Simulation summary

compound; space group; theory; remark; energy of formation [eV/atom]; experiment
wurtzite gallium monoarsenide; -; N12; -; -0.33; GaAs (F-43m): formation enthalpy -17 kcal/mol (298 K)
triclinic CaLaZnNbO6; P1; HSE06; -; -2.84; -
monoclinic Al4GaNPAs3; Cm; PET-MAD-S 1.6 (machine-learned potential); -; -0.58; -
orthorhombic InGa4Sb3P2; Imm2; HSE06; -; -0.28; -
cubic CuInSn; F-43m; PBEsol; -; -0.03; -
rhombohedral SrCaCuGa; R3m; r2SCAN; -; -0.29; -
tetragonal SrRuGa; P4/nmm; r2SCAN; -; -0.32; -
hexagonal CoMoN2; P63/mmc; PBEsol; -; -0.13; -
MgSi4; I4/m; LDA; -; 0.31; -
Ba3Sr2N2S2; Cm; r2SCAN; -; -1.35; -
orthorhombic ScGeNO2; Imma; HSE06; -; -1.73; -
tetragonal Li2InAlSe4; I-4; PET-OMAD-S+D3(BJ) (machine-learned potential); -; -0.91; -
monoclinic Sn2SSe; C2/m; MACE-MPA-0 (machine-learned potential); -; -0.42; -
Pb4CGe3; P-4m2; r2SCAN+rVV10+SOC; -; 0.66; -
trigonal PbGe12Si3; P3m1; rVV10; doubtful: it includes the strain energy of another functional's geometry; 0.11; -
cubic YPd4Ag; F-43m; r2SCAN; -; -0.57; -